Q: What does HSE06 give for Bi3Fe2O9Sc (C2/m) (remark: doubtful: it includes the strain energy of another functional's geometry)?
A: The E_form is -1.48 eV per atom.

Q: What does r2SCAN-L give for Ag3GeS4 (Pmn21) (remark: doubtful: it includes the strain energy of another functional's geometry)?
A: The E_form is -0.23 eV per atom.

Q: What does r2SCAN+rVV10 give for CoLaPt3Rh (Imma) (remark: not the ground state)?
A: The E_form is -0.60 eV per atom.

Task: estimate the r2SCAN+rVV10 result for ordered TiS0.5Se1.5 (P21/m) (remark: doubtful: it includes the strain energy of another functional's geometry).
Answer: E_form -1.23 eV per atom

Task: estimate the PBEsol result for CInMo2 (R3m).
Answer: E_form -0.07 eV per atom

Q: What does LDA give for I6MgSr2 (C2/m) (remark: doubtful: it includes the strain energy of another functional's geometry)?
A: The E_form is -1.81 eV per atom.

Task: estimate the WC result for MgSe2Sn (P4/mmm).
Answer: E_form -0.85 eV per atom

Q: What does MACE-MPA-0 (machine-learned potential) give for ordered WTiSe1.5Te2.5 (P3m1) (remark: doubtful: it includes the strain energy of another functional's geometry)?
A: The E_form is -0.51 eV per atom.